## LaYBi2 (R-3m, No. 166), neutral interstitial lithium atom (Li_i), 28-atom cell, μi = μi(pure element)
MACE-MPA-0 (machine-learned potential) results
E_form: 0.02 eV

## Hg4SSeTe2 (I-42m, No. 121), neutral mercury vacancy defect (VHg), 32-atom cell, μi = μi(pure element)
mBEEF results
remark: doubtful: it includes the strain energy of another functional's geometry
E_form: 1.83 eV

## RuCu8Al3 (P3m1, No. 156), neutral aluminum vacancy defect (VAl) (next to 13 Cu and 1 Ru), 48-atom cell, μi = μi(pure element)
r2SCAN+SOC results
remark: doubtful: it includes the strain energy of another functional's geometry
E_form: 2.10 eV

## MgPt2Ga (I4/mmm, No. 139), neutral gallium vacancy defect (VGa), 32-atom cell, μi = μi(pure element)
rMS-RPBEl results
remark: doubtful: it includes the strain energy of another functional's geometry
E_form: 1.50 eV